{"compound": "KAgGeF6", "space_group": "P312, #149", "method": "r2SCAN+rVV10", "density ρ [g/cm³]": 3.82, "decomposition energy ΔE_d (compound minus competing phases) [meV atom⁻¹]": 44, "E_coh [eV atom⁻¹]": 4.02}